Q: What does DFT (r2SCAN) give for O12 Rb2 Sr1 V4 (P4/nbm)?
A: The phonon free energy Fph(50 K) is 67 meV/atom, the phonon free energy Fph(100 K) is 63 meV/atom, the phonon free energy Fph(200 K) is 49 meV/atom, the phonon free energy Fph(298 K) is 26 meV/atom, the phonon free energy Fph(600 K) is -78 meV/atom and the phonon free energy Fph(1000 K) is -271 meV/atom.

Q: What does DFT (r2SCAN) give for Gd1 Sc1 Si1 (I4/mmm)?
A: The phonon free energy Fph(50 K) is 31 meV/atom, the phonon free energy Fph(100 K) is 28 meV/atom, the phonon free energy Fph(200 K) is 9 meV/atom, the phonon free energy Fph(298 K) is -20 meV/atom, the phonon free energy Fph(600 K) is -153 meV/atom and the phonon free energy Fph(1000 K) is -389 meV/atom.

Task: estimate the r2SCAN+U result for GeV2O4F2 (Pnma).
Answer: phonon free energy Fph(50 K) 72 meV/atom, phonon free energy Fph(100 K) 71 meV/atom, phonon free energy Fph(200 K) 64 meV/atom, phonon free energy Fph(298 K) 50 meV/atom, phonon free energy Fph(600 K) -28 meV/atom and phonon free energy Fph(1000 K) -187 meV/atom

Q: What does DFT (r2SCAN) give for ordered Ga₀.₂₅Al₁.₇₅O₃ (R3̄)?
A: The phonon free energy Fph(50 K) is 90 meV/atom, the phonon free energy Fph(100 K) is 90 meV/atom, the phonon free energy Fph(200 K) is 87 meV/atom, the phonon free energy Fph(298 K) is 78 meV/atom, the phonon free energy Fph(600 K) is 22 meV/atom and the phonon free energy Fph(1000 K) is -106 meV/atom.

Task: estimate the r2SCAN+rVV10 result for ordered W₀.₂₅Mo₀.₇₅Te₀.₅Se₀.₅S (P3m1).
Answer: phonon free energy Fph(50 K) 42 meV/atom, phonon free energy Fph(100 K) 40 meV/atom, phonon free energy Fph(200 K) 26 meV/atom, phonon free energy Fph(298 K) 3 meV/atom, phonon free energy Fph(600 K) -109 meV/atom and phonon free energy Fph(1000 K) -317 meV/atom

Task: estimate the r2SCAN+U+rVV10 result for monoclinic CoC₂O₄·2H₂O.
Answer: phonon free energy Fph(50 K) 170 meV/atom, phonon free energy Fph(100 K) 169 meV/atom, phonon free energy Fph(200 K) 162 meV/atom, phonon free energy Fph(298 K) 151 meV/atom, phonon free energy Fph(600 K) 91 meV/atom and phonon free energy Fph(1000 K) -31 meV/atom

Q: What does DFT (r2SCAN) give for Bi1 Ga1 Ni2 Ti2 (I4̄2d)?
A: The phonon free energy Fph(50 K) is 35 meV/atom, the phonon free energy Fph(100 K) is 33 meV/atom, the phonon free energy Fph(200 K) is 17 meV/atom, the phonon free energy Fph(298 K) is -9 meV/atom, the phonon free energy Fph(600 K) is -130 meV/atom and the phonon free energy Fph(1000 K) is -351 meV/atom.

Q: What does DFT (r2SCAN) give for Al1 K1 O12 P4 (C2/m)?
A: The phonon free energy Fph(50 K) is 100 meV/atom, the phonon free energy Fph(100 K) is 98 meV/atom, the phonon free energy Fph(200 K) is 91 meV/atom, the phonon free energy Fph(298 K) is 78 meV/atom, the phonon free energy Fph(600 K) is 8 meV/atom and the phonon free energy Fph(1000 K) is -135 meV/atom.

Task: estimate the DFT (r2SCAN) result for Ag1 Co1 S2 (P6₃/mmc).
Answer: phonon free energy Fph(50 K) 45 meV/atom, phonon free energy Fph(100 K) 42 meV/atom, phonon free energy Fph(200 K) 26 meV/atom, phonon free energy Fph(298 K) 2 meV/atom, phonon free energy Fph(600 K) -114 meV/atom and phonon free energy Fph(1000 K) -324 meV/atom

Q: What does DFT (r2SCAN) give for La4 Mn1 O1 Se6 (P6₃mc)?
A: The phonon free energy Fph(50 K) is 24 meV/atom, the phonon free energy Fph(100 K) is 19 meV/atom, the phonon free energy Fph(200 K) is -6 meV/atom, the phonon free energy Fph(298 K) is -41 meV/atom, the phonon free energy Fph(600 K) is -195 meV/atom and the phonon free energy Fph(1000 K) is -457 meV/atom.

Q: What does r2SCAN+rVV10 give for Sb1 Sr1 Zn1 (C2/m)?
A: The phonon free energy Fph(50 K) is 20 meV/atom, the phonon free energy Fph(100 K) is 14 meV/atom, the phonon free energy Fph(200 K) is -13 meV/atom, the phonon free energy Fph(298 K) is -52 meV/atom, the phonon free energy Fph(600 K) is -214 meV/atom and the phonon free energy Fph(1000 K) is -489 meV/atom.

Q: What does DFT (r2SCAN) give for Ag3 S3 Y1 (R3̄)?
A: The phonon free energy Fph(50 K) is 24 meV/atom, the phonon free energy Fph(100 K) is 17 meV/atom, the phonon free energy Fph(200 K) is -11 meV/atom, the phonon free energy Fph(298 K) is -50 meV/atom, the phonon free energy Fph(600 K) is -212 meV/atom and the phonon free energy Fph(1000 K) is -486 meV/atom.